Crystal, Symmetry, Case, Theory, Remark, Result
Rb4IrO4, I4/m, -, DFT-LDA, not the ground state, maximum site-projected spin moment 1.543 Bohr magnetons
Lu2Pt(010) slab, "Pnma, No. 62", 6.9 Å slab, HSE06 hybrid DFT, doubtful: it includes the strain energy of another functional's geometry, surface energy γ 1.3 J/m^2
W3VS7Se, "P3m1, No. 156", "neutral tungsten vacancy (Vac_W) (site 3 of 3), supercell size: 36 atoms, reference: pure elements", r2SCAN meta-GGA, doubtful: it includes the strain energy of another functional's geometry, defect formation enthalpy ΔHf 5.5 eV
Cd2HgZn2Te5, Cm, "neutral Zn vacancy (site 1 of 2), 30-atom cell", r2SCAN meta-GGA, -, average outward displacement of the defect's nearest neighbors -0.090 Å; maximum atomic displacement in the host lattice 0.327 Å
SrSi2-type BaSi2, -, "nickel substitutional on silicon (Ni_Si), on 1 of 16 sublattice sites", HSE06 hybrid DFT, -, substitution energy E_sub 0.0 eV
Pd4MgAl3, "Im-3m, No. 229", -, DFT (PBEsol), -, ΔHf -0.9 eV/atom
PdNi2Si4(10-11) slab, "R-3m, No. 166", 12.6 Å slab, SevenNet-l3i5 (machine-learned potential), -, surface energy γ 1.0 J/m^2
PbZnSe2, "P63mc, No. 186", "nanosheet, layer number N = 1", HSE06 hybrid DFT, doubtful, ionisation energy 3.3 eV
TiAu8, I4/mmm, "Pt substituting for Au (next to 11 Au and 1 Ti), 1 in 24", optB88-vdW, -, density of states N(E) averaged over approximately EF ± 0.4 eV 0.711 states/eV per atom
In3Ga5Sb8, P-4m2, "neutral In vacancy (site 2 of 2), 32-atom cell, from the pure elements", DFT (PBEsol), doubtful, defect formation enthalpy ΔHf 1.4 eV
FeSi2, "P4/mmm, No. 123", "platinum substitutional on silicon (Pt_Si), with 12.5% platinum", BEEF-vdW, "doubtful: the average over energy may be far from the value at the Fermi level itself, and can even change the other way", density of states N(E) averaged over approximately EF ± 0.4 eV 0.559 states/eV per atom
CoAsTe(001) slab, "P213, No. 198", 11.8 Å slab, r2SCAN+rVV10, -, surface energy γ 1.1 J/m^2
NiIn5, "I4/mcm, No. 140", "germanium substitutional on indium (Ge_In) (10-fold site), on 1 of 20 sublattice sites", N12, doubtful, density of states N(E) averaged over approximately EF ± 0.4 eV 0.365 states/eV per atom
Laves phase RbBi2, -, "K atom occupying a Rb lattice site, 25% K substitution", AM05, "doubtful: the k-mesh, or the interpolation on it, may be too coarse", density of states N(E) averaged over approximately EF ± 0.4 eV 0.547 states/eV per atom
VMn5Ga4(110) slab, "P4/mmm, No. 123", 8.0 Å slab, PET-OMat-S (machine-learned potential), -, surface energy γ 1.4 J/m^2
Bi2Se2Te, -, "sulfur substitutional on selenium (S_Se) (3-fold site) in a sheet, with 7.14% sulfur", HSE06 hybrid DFT, doubtful, ionisation energy 5.8 eV